compound & space group & system & theory & formation enthalpy [eV atom⁻¹] \\
\hline
La3GaO6 & Cmc21 & - & HSE06 & -3.2 \\
LiGeTe2 & P-1 & - & r2SCAN+rVV10 & -0.5 \\
Ba2InSbO6 & No. 164 & NM calculation & r²SCAN & -2.4 \\
Zn2Sn2As3P & No. 5 & - & r2SCAN+rVV10 & -0.3 \\
Ba2SrIrO6 & C2/m & - & r2SCAN+rVV10 & -2.4 \\
SrPd2Zn2 & I4/mmm & - & r²SCAN & -0.6 \\
Ti3Cu4Ga4 & No. 71 & - & r²SCAN & -0.3 \\
YInTe2 & No. 166 & - & r2SCAN+rVV10 & -1.1 \\
Pd4AlSi & No. 26 & - & r²SCAN & -0.8 \\
WAlGe & No. 153 & - & r2SCAN+rVV10 & -0.1 \\
Y(SeO3)F & No. 14 & - & HSE06 & -2.5 \\
LiNbO3-type ZnSnO3 & R3c & - & r2SCAN+rVV10 & -1.8 \\
K3GdBr3Cl3 & R3 & - & r2SCAN+rVV10 & -2.2 \\
CePt2B & No. 180 & - & r²SCAN & -1.0 \\
SrMg2Bi2 & No. 164 & - & HSE06 & -0.7 \\
Tl2PbS2 & R-3m & - & r2SCAN+rVV10 & -0.5 \\